Simulation summary

At the rVV10 level, HgCr2S4 [Fd-3m] shows a spin moment of Cr of 2.69 μB. In experiments on it, the ordered moment is 2.71 μB (for Cr, 4.2 K).